DFT results

DFT-HSE06 run on Ga3SbN3As (space group P3m1) finished: calculated band gap = 0.0 eV
sX-LDA run on Li2SrTiO4 (space group I-42m), with the lattice vectors of Li2BaTiO4 finished: calculated band gap = 6.1 eV
M06-2X run on Ba3VSe5 (space group I4/mcm) finished: calculated band gap = 2.9 eV
DFT-HSE06 run on GeO (space group Pca2_1) finished: calculated band gap = 2.7 eV
DFT-HSE06 run on NaAlSnTeSe3 (space group P1), at 6 GPa finished: calculated band gap = 2.5 eV
DFT-HSE06 run on CaSc2TiO6 (space group R-3) finished: calculated band gap = 5.3 eV
HISS+SOC run on ordered TlGaS1.5Te0.5 (space group P3m1), at 1 GPa finished: calculated band gap = 0.6 eV
DFT-HSE06 run on AuZnIn (space group F-43m) finished: calculated band gap = 0.0 eV
HISS run on K5AuI4 (space group I4/mmm) finished: calculated band gap = 3.5 eV
DFT-r2SCAN run on Nb2Se5 (space group C2/m) (remark: doubtful: it relaxed to a cell whose proportions differ from the given one's by over 8%) finished: calculated band gap = 0.4 eV
DFT-HSE06 run on Ag2YGaSe4 (space group I-4) finished: calculated band gap = 2.2 eV
r²SCAN+D3(BJ) run on 3R-TaS2, -1% isotropic strain within the (0001) plane finished: calculated band gap = 0.0 eV
DFT-HSE06 run on WPt3 (space group P63/mmc) finished: calculated band gap = 0.0 eV
DD-r²SCANH+SOC run on Rb2ZrCl2I4 (space group C2/m), +1.5% isotropic strain within the (001) plane finished: calculated band gap = 4.1 eV
DFT-HSE06 run on SiO2 (space group Ama2) finished: calculated band gap = 7.6 eV [measured: SiO2 (phase not stated): band gap = 9.0 eV (300 K)]
DFT-HSE06 run on SrLaSbS (space group R3m) finished: calculated band gap = 0.6 eV